DFT results

reconstructed clean monoclinic HfO₂(001) in which each replaced O then gave way to 2 Br, at 0.9 per nm², recoil ejection of Br from the surface, one trajectory with 6.005 eV imparted along the outward normal to the topmost atom, Br, held to the surface by 1 Br-Hf bond, 1.06 nm² surface cell at 0 K
functional: r²SCAN molecular dynamics
remark: the fragment may still share charge with the slab where its flight was stopped
greatest force pulling the Br back: 2.10 eV/Å
rise of the Br at the greatest force: 0.82 Å
angle of its flight from the normal (as the Br comes clear): 21 degrees
kinetic energy of its lateral motion (as the Br comes clear): 0.16 eV
kinetic energy of the slab (as the Br comes clear): 0.15 eV
largest displacement in the slab (as the Br comes clear): 0.60 Å

amorphous InGaZnO₄ slab, bare before 3.4 HBr per nm² were added, recoil ejection of Br from the surface, one trajectory with 4.614 eV imparted along the outward normal to the topmost atom, Br, held to the surface by 1 Br-In bond, 1.16 nm² surface cell at 0 K
functional: r²SCAN molecular dynamics
remark: the fragment may still share charge with the slab where its flight was stopped; a learned potential made the glass
greatest force pulling the Br back: 1.63 eV/Å
rise of the Br at the greatest force: 0.81 Å
angle of its flight from the normal (as the Br comes clear): 26 degrees
kinetic energy of its lateral motion (as the Br comes clear): 0.23 eV
kinetic energy of the slab (as the Br comes clear): 0.23 eV
largest displacement in the slab (as the Br comes clear): 0.80 Å